First-principles data

crystal; case; method; remark; result
conversion of the adsorbates Al(CH₃CH(CH₂)CH₃)3I and TiI₃ into the adsorbates Al(CH₃CH(CH₂)CH₃)2I and Ti(CH₃CH(CH₂)CH₃)I3 on Al₃Ti(110) terminated by aluminum; -; r2SCAN+rVV10//rev-vdW-DF2; "this method puts whole depositions too far uphill; may include the slab's own magnetism"; ΔrE for separately adsorbed species -0.44 eV
amorphous 3:1:1 indium-gallium-zinc oxide; In atom (bonded to 6 O at 2.10 to 2.51 Å), defect-free, melt-quenched sample 2; HSE06 on r2SCAN geometries; "such values missed their lab check, which had only other elements; a learned potential made the glass"; QCC C_Q for In-115 -249 MHz